Computed values

compound	symmetry	system	theory	remark	result
gas-phase dissociative electron attachment e⁻ + CH2SiMe3 → SiMe3 + CH2⁻	-	parent molecule: trimethylsilylmethyl radical	CCSD(T)//ωB97X-D3(BJ)	not checked against measurements	thermodynamic energy threshold E_thr at 0 K 3.71 eV
pair of neutral W and Ir atoms in vacuum	-	minimum-energy electronic state among those found	scalar-relativistic r2SCAN	-	highest occupied molecular orbital (HOMO) energy at r = 1 Å -4.85 eV; highest occupied molecular orbital (HOMO) energy at r = 1.1 Å -4.18 eV; highest occupied molecular orbital (HOMO) energy at r = 1.2 Å -4.22 eV; highest occupied molecular orbital (HOMO) energy at r = 1.3 Å -3.28 eV; highest occupied molecular orbital (HOMO) energy at r = 1.4 Å -3.44 eV; highest occupied molecular orbital (HOMO) energy at r = 1.5 Å -3.59 eV
gaseous GeH3(SiMe3)	-	name: (trimethylsilyl)germane	ωB97M-V//ωB97X-D3(BJ)	-	contribution of germanium 4p atomic orbitals to the molecular orbital that loses an electron on vertical ionization 37 %; contribution of silicon 3p atomic orbitals to the molecular orbital that loses an electron on vertical ionization 24 %; contribution of hydrogen 1s atomic orbitals to the molecular orbital that loses an electron on vertical ionization 17 %; contribution of carbon 2p atomic orbitals to the molecular orbital that loses an electron on vertical ionization 14 %; root-mean-square radius of the orbital emptied on vertical ionisation 2.0 Å
IrO(CH2CHCHCH2) on Ir(111)	-	-	RPBE//rev-vdW-DF2	the same calculation in rev-vdW-DF2 missed its lab check	energy of formation from Ir(s), CH4(g), H2O(g) and H2(g) 5.94 eV
amorphous In-Ga oxide (In:Ga = 1:1)	-	In atom (bonded to 5 O; to 6 O without the defect; 2.44 Å from the defect) at an O vacancy (charge +2; the missing O was bonded to 3 In; nearest metals In at 1.9 Å, In at 2.3 Å, In at 2.4 Å, In at 3.1 Å and Ga at 3.2 Å)	DFT (r2SCAN)	not checked against measurements; a learned potential made the glass; without the cell's charged background, about 0.2 eV higher per unit of positive charge; with the core hole its sign may differ	initial-state indium 1s core-electron binding energy minus its mean value in the film without defects 0.05 eV; ΔE_B(In 1s, initial state) with respect to the same site in the defect-free cell 0.41 eV
dissociation of ScCl2(SH) into ScCl(SH) and Cl in the gas phase	-	-	CCSD(T)//ωB97X-D3(BJ)	not checked against measurements	bond dissociation energy (BDE) at 0 K 5.32 eV
Si	Fd-3m	Mg on an interstitial site at the 90° Lomer dislocation, Burgers vector 1/2⟨110⟩, line along ⟨110⟩, glide plane (001), core structure: 5/7 ring, one defect per 15.4 Å of line	dielectric-dependent r2SCAN hybrid on r2SCAN geometries	the same calculation in r2SCAN missed its lab check; the crystal between the cell's cores is strongly sheared	dislocation binding energy with the Fermi level at the middle of the band gap, positive if attractive, defect charge +2 in the bulk and +1 at the dislocation core 1.00 eV
the gas-phase reaction SiCl3(OH) → SiCl2(OH) + Cl	-	-	PBE0-D3(BJ)	-	r(Si-Cl), leaving ligand, reactant geometry 2.031 Å; total Wiberg-Mayer bond index to the leaving ligand 0.89; reciprocal of the compliance constant of the bond that breaks 295 N/m; Q_Bader(L), L = leaving ligand, reactant geometry -0.76 e; vertical bond dissociation energy, electronic energy only 464 kJ mol⁻¹
polar orthorhombic ZrO2 (space group 29) with cation-site Ba at 6.25% and compensating O vacancies on 3.12% of the O sublattice	-	(111) film, +2% biaxial strain, Zr30Ba2O62 SQS cell, single domain, axis 1 = long axis, axis 3 ∥ P (fluorite reference)	DFT (r2SCAN)	not checked against measurements; the polar phase is strongly distorted	stiffness tensor element c11 223 GPa; stiffness tensor element c22 305 GPa; stiffness tensor element c33 320 GPa; stiffness tensor element c23 86 GPa; stiffness tensor element c13 56 GPa; stiffness tensor element c12 64 GPa
elementary step SiH3I* → SiH3* + I* at the Co/Si-terminated (100) surface of CoSi	-	-	harmonic transition-state theory on optB88-vdW//rev-vdW-DF2	the same calculation in rev-vdW-DF2 missed its lab check on barriers; it probably has a faster way to split	log10 of the forward rate constant in s⁻¹ at 200 °C 9.7; log10 of the forward rate constant in s⁻¹ at 300 °C 10.2; log10 of the forward rate constant in s⁻¹ at 400 °C 10.6; base-10 logarithm of the per-site reverse rate constant in s⁻¹ at 300 °C and unit coverages 9.9; log10 of the reaction probability per gas-surface collision at 300 °C 0.0
bare α-quartz SiO2(0001), closed by siloxane bridges	-	etch step (*O)4Si + HF(g) + NH3(g) → (*O)3SiF + *OH + NH3(g) (HF breaking the Si-O back bond, with NH3 as the proton's relay), lateral cell size: 1.44 nm²	HSE06-D3(BJ)//r2SCAN+rVV10 with a ωB97M-V cluster correction	not checked against measurements	E(slab with both reactants co-adsorbed) − E(slab) − ΣE(isolated molecules) -0.89 eV
bare Ta(110) surface	-	ordered monolayer of the phosphonic acid C10H6F17O3P (R-PO(OH)2 → RPO3H* + ½ H2, R = 1H,1H,2H,2H-perfluorodecyl), 2-molecule cell, 3.72 molecules/nm²	rev-vdW-DF2	-	count of tail torsion angles in the gauche state 1 per cell; mean number of surface anchoring bonds 2.5 per molecule; mean molecule–substrate oxygen–tantalum bond distance 2.24 Å
vacancy-compensated Ba-doped ZrO2 (monoclinic, P21/c) with 3.12% Ba on cation sites and 1.56% vacancies on O sites	-	in-plane lattice fixed to the polar phase's (001) plane at +1% biaxial strain, most stable orientation of this phase, one Zr31BaO63 special quasirandom structure	r2SCAN+rVV10	-	effective coordination number (ECN) of Ba 5.9; average bond length of Ba 2.566 Å; effective coordination number (ECN) of Zr 6.6; average bond length of Zr 2.147 Å; effective coordination number (ECN) of O 3.4; average bond length of O 2.148 Å
OH-terminated amorphous Al2O3 (7.2 OH nm⁻²)	-	reaction O-H* + Mo(NMe2)4 → O-Mo(NMe2)3* + HNMe2 (Mo(NMe2)4 = tetrakis(dimethylamido)molybdenum) at a full inhibitor layer of acetylacetone (enol) (bound by Hacac + OH* → C5H7O2* + H2O; 3.6 per nm²), less one molecule per cell,, cell footprint 1.11 nm², gas pressure set to 10 Pa	transition-state theory on HSE06-D3(BJ)//r2SCAN+rVV10	not checked against measurements; one patch of a glass that a learned potential made; the slab has a lower form; with estimated vibrations	E_a(from adsorbed state, 250 °C) in the Arrhenius rate law 2.05 eV; common logarithm of the forward reaction rate coefficient (per second, from the adsorbed state) at 250 °C -10.3; decadic logarithm of the reverse reaction rate constant, k in s⁻¹, at 250 °C 9.8; log10 of the reaction probability per impingement at T = 250 °C -22.4
bare CoSi2(111), ending in a Si-Co-Si trilayer	-	surface Si atom (bonded to 3 Co and 2 Si, and to Cl of the adsorbate; level with the adsorbate-free surface's top heavy atom) beside reacted Cl2 (split into 2 × Cl (on Co and Si)), coverage 0.91 per nm²	RPBE ΔSCF on r2SCAN+rVV10 geometries	its lab check passed, but had no case like this; other products may be lower	binding energy of the Si 2p3/2 photoemission line (zero at the Fermi level, calibrated using one measured line) 99.52 eV; XPS chemical shift of Si 2p3/2 from the substrate component 0.03 eV
the aqueous oxidation of the Ge-Si bond of Ge(SiH3)(OH)2-SiH3 (a cluster model of SiGe) by ClO⁻	-	3 further explicit waters, etchant at 1 mol/L, an alternative to the lowest path found, one-step oxidation	r2SCAN-D4/SMD//B3LYP-D4	this method missed its lab check; ωB97M-V's barriers for Ge and SiGe are far above those from measured etch rates	free energy of activation ΔG_act (25 °C, max. rise from reactants or any prior minimum) 20.7 kJ mol⁻¹
initially bare TiN(100), then modified (N replaced by 3 Cl: 1.4 per nm²)	-	recoil ejection of Cl from the surface, 4.784 eV primary knock-on atom Cl, 0.95 Å deeper than the outermost atom, 4 Cl–Ti bonds to the slab, directed along the normal toward vacuum, 0.71 nm² cell, 0 K, one simulation	r2SCAN molecular dynamics	the fragment may still share charge with the slab where its flight was stopped	normal translational energy E_n of Cl at time 10.17 fs 4.35 eV; normal translational energy E_n of Cl at time 21.81 fs 3.41 eV; normal translational energy E_n of Cl at time 35.2 fs 2.47 eV; normal translational energy E_n of Cl at time 48.24 fs 1.82 eV; normal translational energy E_n of Cl at time 65.08 fs 1.30 eV; normal translational energy E_n of Cl at time 87.53 fs 0.95 eV
SiH3CH2CHCH2 on (010)-oriented NiSi with a mixed Ni/Si terminating layer (crystal axes chosen so that b < a < c)	-	-	r2SCAN+rVV10//rev-vdW-DF2	the same calculation in rev-vdW-DF2 missed its lab check on binding energies	harmonic-oscillator adsorption free energy at 10 Pa, 200 °C -1.67 eV; harmonic-oscillator adsorption free energy at 10 Pa, 300 °C -1.35 eV; harmonic-oscillator adsorption free energy at 10 Pa, 400 °C -1.03 eV
monoclinic HfO2	-	Mg–H defect pair (Mg(Hf)–H(i)), defect charge 0, electron spin 1/2, point symmetry ~C1	r2SCAN on HSE06 geometries	this charge is never the stable one	total net spin on hydrogen atoms 0.00 electrons; total net spin on hafnium atoms -0.03 electrons; total net spin on magnesium atoms 0.00 electrons; total net spin on oxygen atoms 1.03 electrons
one Ta atom filling a monovacancy 3.7 Å beneath the Rh(100) surface	-	-	RPBE on rescaled rev-vdW-DF2 geometries	the same calculation in rev-vdW-DF2 missed its lab check on pure metals	substitution energy of Ta for Rh relative to bulk Ta and bulk Rh -1.87 eV
gaseous CHBrI2	-	name: bromodiiodomethane	ωB97M-V without VV10//ωB97X-D3(BJ)	-	permanent dipole moment 0.70 D
unsupported (111) nanosheet comprising 5 cationic layers of orthorhombic Pbcn-Hf0.5Zr0.5O2	-	4 H2O adsorbed on each side of the slab per 48 Å² cell, Hf and Zr on alternating planes, indexed to a 4.9 × 5.7 × 5.2 Å bulk cell	r2SCAN+rVV10	not checked against measurements; some molecules are loosely bound and turn easily; sensitive to the arrangement of H	average Bader charge per cation in cation layer 1 from the higher-E_vac surface 2.68 e; average Bader charge per cation in cation layer 2 from the higher-E_vac surface 2.68 e; average Bader charge per cation in cation layer 3 from the higher-E_vac surface 2.68 e; average Bader charge per cation in cation layer 4 from the higher-E_vac surface 2.68 e; average Bader charge per cation in cation layer 5 from the higher-E_vac surface 2.68 e
the reaction WO2Cl2* + Si* → WO2Cl* + SiCl* on Si-terminated tetragonal WSi2(112)	-	-	optB88-vdW//rev-vdW-DF2	the same calculation in rev-vdW-DF2 missed its lab check; the surface itself rearranges	reaction barrier referenced to the separately adsorbed reactants 0.77 eV
Al1 N1	-	H–H defect pair (H(i)–H(i)), charge -1, spin 1/2, about C3v symmetry, nucleus: Al with 4 N at 1.87 to 1.90 Å and 1 H at 2.00 Å, 2.0 Å from the atom with the most spin, mean of 3 alike	DD-PBE0 on HSE06 geometries	this charge is never the stable one	²⁷Al quadrupolar coupling constant -1.11 MHz; integrated spin magnetization in the atom's Voronoi volume 0.002 electrons